First-principles data

Calculations on the recoil ejection of MoCl5 from the surface of Cl-dosed single-layer MoS2, 8.6 Cl per nm² (kick along the outward normal to the group MoCl5 as a whole, which has 1 Mo-S bond to the surface and whose Mo lies 1.66 Å below the highest atom, 1.40 nm² cell at 0 K, one trajectory after a recoil of 1.24 eV) with r²SCAN molecular dynamics yield a net spin moment inside the atomic spheres of the MoCl5 at 58.47 fs of 0.82 μ_B, a net spin moment inside the atomic spheres of the MoCl5 at 139.15 fs of 0.87 μ_B, a net spin moment inside the atomic spheres of the MoCl5 at 253.81 fs of 0.90 μ_B, a net spin moment inside the atomic spheres of the MoCl5 at 385.46 fs of 0.92 μ_B, a net spin moment inside the atomic spheres of the MoCl5 at 529.84 fs of 0.92 μ_B and a net spin moment inside the atomic spheres of the MoCl5 at 665.73 fs of 0.91 μ_B.